Simulation summary

Sc6SnP2S3 (space group C2/m) was studied in r2SCAN, where its volume equals 19.4 Å³ per atom.
Within r2SCAN, ZrTi<sub>2</sub>Ni<sub>4</sub>As<sub>4</sub> (space group Pm) is found to have a volume of 15.0 Å³ per atom.
Within r2SCAN, Pd<sub>2</sub>AuIn (space group P4/mmm) is found to have a volume of 16.6 Å³ per atom.
ordered SrIn<sub>0.5</sub>Ga<sub>0.5</sub> (space group P4/mmm) was studied in r2SCAN, where its volume equals 31.8 Å³ per atom.
Within r2SCAN, Cs<sub>2</sub>Rb<sub>3</sub>IrO<sub>6</sub> (space group C2/m) is found to have a volume of 20.5 Å³ per atom.
La4YPd15 (space group P4/mmm) was studied in r2SCAN, where its volume equals 18.3 Å³ per atom.
Y3Pd3Zn8 (space group Immm) was studied in r2SCAN, where its volume equals 17.5 Å³ per atom.
Sc<sub>3</sub>Ni<sub>4</sub>Zn<sub>2</sub> (space group C2/m) was studied in r2SCAN, where its volume equals 15.3 Å³ per atom.